C14H14Cl2CuN2 (P-1) / hybrid DFT (HSE06) / magnitude of the largest Cu magnetic moment within atomic spheres: 0.67 Bohr magnetons